First-principles data

Crystal & Space group & Theory & Result \\
\hline
yavapaiite-type BaGeP$_2$O$_8$ & - & DD-r²SCANH with spin-orbit coupling & calculated band gap 8.84 eV \\
Li$_{3}$AgZn (21$\bar{1}$) surface & P2$_{1}$/m & DFT (r2SCAN) & surface energy 0.76 J/m2 \\